Simulation summary

## an O vacancy with added NH near the interface of SiO2 on Si(001) (model 2), 0.2 Å into the amorphous SiO2 from interface 1
hybrid DFT (HSE06) results
remark: one site in one model
net spin moment (charge state 0): 0.00 μB

## an O vacancy near the interface of amorphous La2O3 on amorphous SiO2, 5.8 Å into the amorphous La2O3 from interface 2, at a site bonded to 3 La
hybrid DFT (HSE06) results
remark: one site in one model
net spin moment (charge state 0): 0.00 μB
shortest distance across the vacancy, La-La (charge state 0): 3.60 Å
largest Hirshfeld spin of one atom, on La (charge state 0): -0.20 μB

## F-decorated V_N near the interface between Si3N4 and the polar Al0.25Ga0.75N surfaces, 1.2 Å into the amorphous Si3N4 from interface 1, the metal face, (0001), of Al0.25Ga0.75N against Si3N4
hybrid DFT (HSE06) results
remark: one site in one model
net spin moment (charge state +1): 1 μB
length of the F atom's shortest bond, to Si (charge state +1): 1.666 Å
intrinsic atomic orbital (IAO) charge of the F atom (charge state +1): -0.47 e
largest Hirshfeld spin of one atom, on Si (charge state +1): 0.46 μB

## interfacial N dangling bond backed by three Ga, with F added, in Al2SiO5/GaN(0001), 1.2 Å into the GaN from interface 2, the N face, (000-1), of GaN against Al2SiO5
hybrid DFT (HSE06) results
remark: one site in one model; the passivant doesn't stay bonded at the defect; the defect moves or rebonds away from this site; its depth differs with its charge
net spin moment (charge state -2): 0.00 μB
length of the F atom's shortest bond, to Al (charge state -2): 1.692 Å
intrinsic atomic orbital (IAO) charge of the F atom (charge state -2): -0.59 e

## N_Si–H complex near the Si(001)/Si3N4 interface, 2.1 Å into the Si from interface 1
hybrid DFT (HSE06) results
remark: one site in one model; its depth differs with its charge
net spin moment (charge state -1): 1 μB
largest Hirshfeld spin of one atom, on Si (charge state -1): 0.46 μB

## O interstitial near the amorphous Al2O3/amorphous In3GaZn2O8 interface, 2.7 Å into the amorphous In3GaZn2O8 from interface 1, bonded to 1 In + 1 O + 1 Zn at charge +1, bonded to 2 Ga + 1 In at charge -2
hybrid DFT (HSE06) results
remark: one site in one model; its depth differs with its charge
net spin moment (charge state +1): 1 μB
length of the O atom's shortest bond, to O (charge state +1): 1.298 Å
intrinsic atomic orbital (IAO) charge of the O atom (charge state +1): -0.32 e
largest Hirshfeld spin of one atom, on O (charge state +1): 0.53 μB

## nitrogen vacancy near the HfO2/GaN(0001) interface, 6.2 Å into the GaN from interface 2, the N face, (000-1), of GaN against HfO2, at a site bonded to 4 Ga
hybrid DFT (HSE06) results
remark: one site in one model
net spin moment (charge state +1): 0.00 μB
shortest distance across the vacancy, Ga-Ga (charge state +1): 3.14 Å

## an O vacancy with added H and F near the interface of monoclinic HfO2(001) on amorphous SiO2, 0.7 Å into the monoclinic HfO2 from interface 1
hybrid DFT (HSE06) results
remark: one site in one model
net spin moment (charge state +2): 0.00 μB

## an As vacancy near the interface of pseudomorphic Al0.25Ga0.75As on GaAs(001), 3.5 Å into the GaAs from interface 1, at a site bonded to 4 Ga
hybrid DFT (HSE06) results
remark: one site in one model
net spin moment (charge state +1): 0.00 μB
shortest distance across the vacancy, Ga-Ga (charge state +1): 2.95 Å

## V_O near the SiO2/relaxed Si0.25Ge0.75(001) interface, 0.4 Å into the Si0.25Ge0.75 from interface 2, at a site bonded to 2 Si
hybrid DFT (HSE06) results
remark: one site in one model
net spin moment (charge state 0): 0.00 μB
shortest distance across the vacancy, Si-Si (charge state 0): 2.45 Å

## missing O atom with N added, near the boundary of amorphous HfO2 on amorphous InGa3Zn2O8, 0.2 Å into the amorphous HfO2 from interface 1
hybrid DFT (HSE06) results
remark: one site in one model
net spin moment (charge state +5): 0.00 μB
length of the N atom's shortest bond, to O (charge state +5): 1.207 Å
intrinsic atomic orbital (IAO) charge of the N atom (charge state +5): 0.34 e

## oxygen vacancy near the SiO2/GaN(1-100) interface, 4.5 Å into the amorphous SiO2 from interface 1, at a site bonded to 2 Si
hybrid DFT (HSE06) results
remark: one site in one model
net spin moment (charge state +1): 1 μB
shortest distance across the vacancy, Si-Si (charge state +1): 2.90 Å
largest Hirshfeld spin of one atom, on Si (charge state +1): 0.32 μB

## C_O accompanied by added H near the interface of an a-SiO2 layer on a-InGaZnO4 (model #2), 1.9 Å into the amorphous InGaZnO4 from interface 1
hybrid DFT (HSE06) results
remark: one site in one model; its depth differs with its charge
net spin moment (charge state 0): 1 μB
largest Hirshfeld spin of one atom, on C (charge state 0): 0.54 μB

## P_Si–H complex near the Si(001)/Si4O5N2 interface, 7.7 Å into the Si from interface 1
hybrid DFT (HSE06) results
remark: one site in one model; its depth differs with its charge
net spin moment (charge state +1): 1 μB
largest Hirshfeld spin of one atom, on Si (charge state +1): 0.23 μB

## Ge vacancy with added H near the interface of pseudomorphic Si0.5Ge0.5 on Si(001), 3.5 Å into the Si0.5Ge0.5 from interface 1
hybrid DFT (HSE06) results
remark: one site in one model
net spin moment (charge state 0): 1 μB
length of the H atom's shortest bond, to Si (charge state 0): 1.490 Å
intrinsic atomic orbital (IAO) charge of the H atom (charge state 0): -0.08 e
largest Hirshfeld spin of one atom, on Si (charge state 0): 0.45 μB

## N dangling bond (backed by two Si) with added H near the interface of Si3N4 on the polar faces of GaN, 5.3 Å into the amorphous Si3N4 from interface 1, the Ga face, (0001), of GaN against Si3N4
hybrid DFT (HSE06) results
remark: one site in one model
net spin moment (charge state 0): 0.00 μB

## an N vacancy near the interface of SiO2 on the polar faces of Al0.25Ga0.75N, 0.7 Å into the Al0.25Ga0.75N from interface 2, the N face, (000-1), of Al0.25Ga0.75N against SiO2, at a site bonded to 1 Al + 2 Ga + 1 Si
hybrid DFT (HSE06) results
remark: one site in one model; the defect moves or rebonds away from this site; its rebonding leaves an atom further out short of a bond
net spin moment (charge state +2): 1 μB
shortest distance across the vacancy, Si-Al (charge state +2): 3.07 Å
largest Hirshfeld spin of one atom, on Si (charge state +2): 0.55 μB

## an O vacancy with added N near the interface of amorphous HfO2 on amorphous InGaZn4O7, 1.0 Å into the amorphous HfO2 from interface 1
hybrid DFT (HSE06) results
remark: one site in one model
net spin moment (charge state +4): 1 μB
length of the N atom's shortest bond, to O (charge state +4): 1.269 Å
intrinsic atomic orbital (IAO) charge of the N atom (charge state +4): 0.07 e
largest Hirshfeld spin of one atom, on N (charge state +4): 0.46 μB

## interstitial H near the interfaces of the HfO2/SiO2/Si(001) structure, 1.3 Å into the amorphous SiO2 from interface 1, the upper (001) face of Si against SiO2, bonded to 1 Si at charge +1, bonded to 1 Si at charge -1
hybrid DFT (HSE06) results
remark: one site in one model; its rebonding leaves an atom further out short of a bond
net spin moment (charge state +1): 0.00 μB
length of the H atom's shortest bond, to Si (charge state +1): 1.474 Å
intrinsic atomic orbital (IAO) charge of the H atom (charge state +1): -0.14 e

## substitutional C on an O site with added H near the amorphous HfO2/amorphous In2O3 interface, 6.4 Å into the amorphous In2O3 from interface 1
hybrid DFT (HSE06) results
remark: one site in one model
net spin moment (charge state +4): 1 μB
largest Hirshfeld spin of one atom, on C (charge state +4): 0.33 μB

## C interstitial near the SiO2/4H-SiC(11-20) interface, 4.6 Å into the amorphous SiO2 from interface 2, bonded to 1 O + 1 Si at charge +2, bonded to 1 O + 2 Si at charge -2
hybrid DFT (HSE06) results
remark: one site in one model; its rebonding leaves an atom further out short of a bond
net spin moment (charge state +2): 0.00 μB
length of the C atom's shortest bond, to O (charge state +2): 1.109 Å
intrinsic atomic orbital (IAO) charge of the C atom (charge state +2): 0.33 e

## oxygen-vacancy–sulfur complex near the interface of a-Al2O3-capped β-Ga2O3(-201), 1.1 Å into the amorphous Al2O3 from interface 1
hybrid DFT (HSE06) results
remark: one site in one model; the passivant doesn't stay bonded at the defect; its depth differs with its charge
net spin moment (charge state +6): 0.00 μB
length of the S atom's shortest bond, to O (charge state +6): 1.507 Å
intrinsic atomic orbital (IAO) charge of the S atom (charge state +6): 1.76 e

## O interstitial near the Al2O3/4H-SiC(0001) interface, 5.2 Å into the amorphous Al2O3 from interface 2, the C face, (000-1), of 4H-SiC against Al2O3, bonded to 2 Al at charge 0, bonded to 3 Al at charge -2
hybrid DFT (HSE06) results
remark: one site in one model; the defect moves or rebonds away from this site
net spin moment (charge state 0): 0.00 μB
length of the O atom's shortest bond, to Al (charge state 0): 1.754 Å
intrinsic atomic orbital (IAO) charge of the O atom (charge state 0): -0.91 e